First-principles data

## triclinic C14H20MnN2O14 [P-1, No. 2]
r2SCAN+U+rVV10 results
spontaneous magnetization: 0.12 T

## Tl4CdPu3O12 [Im-3m]
r2SCAN+U results
spontaneous magnetization: 0.22 T

## monoclinic Hf2V3Ga4 [P21/c, No. 14]
DFT (r2SCAN) results
spontaneous magnetization: 0.075 T
spin polarization ratio at the Fermi level: -45 %

## AuBe5-type ZrNi5 [F-43m]
DFT (r2SCAN) results
spontaneous magnetization: 0.25 T
spin polarization ratio at the Fermi level: -61 %

## RbFeUS3 [Cmcm]
DFT (r2SCAN) results
spontaneous magnetization: 0.077 T
spin polarization ratio at the Fermi level: -100 %

## triclinic KNpH2F8 [P-1, No. 2]
r2SCAN+rVV10 results
spontaneous magnetization: 0.14 T

## ThNpS2 [R-3m]
DFT (r2SCAN) results
spontaneous magnetization: 0.51 T
spin polarization ratio at the Fermi level: 7 %

## RbRa4F10 [I4/mmm]
DFT (r2SCAN) results
spontaneous magnetization: 0.035 T
spin polarization ratio at the Fermi level: -100 %

## monoclinic Cu2NpCl6 [P21/c, No. 14]
r2SCAN+U+rVV10 results
spontaneous magnetization: 0.16 T

## monoclinic Na3PaF7 [Cm, No. 8]
DFT (r2SCAN) results
spontaneous magnetization: 0.069 T

## monoclinic BaCoNpO5 [C2/c, No. 15]
r2SCAN+U results
spontaneous magnetization: 0.36 T

## CePt3B [P4mm]
DFT (r2SCAN) results
spontaneous magnetization: 0.13 T
spin polarization ratio at the Fermi level: 65 %

## rhombohedral Tl3U3VS8 [R-3m, No. 166]
r2SCAN+rVV10 results
spontaneous magnetization: 0.29 T
spin polarization ratio at the Fermi level: 100 %

## rhombohedral SrCr3(BO3)4 [R32, No. 155]
r2SCAN+U results
spontaneous magnetization: 0.47 T
spin polarization ratio at the Fermi level: 100 %

## EuIn2 [P63/mmc]
DFT (r2SCAN) results
spontaneous magnetization: 0.97 T
spin polarization ratio at the Fermi level: 58 %

## monoclinic Ag4Zn6F19 [C2, No. 5]
DFT (r2SCAN) results
spontaneous magnetization: 0.090 T
spin polarization ratio at the Fermi level: -100 %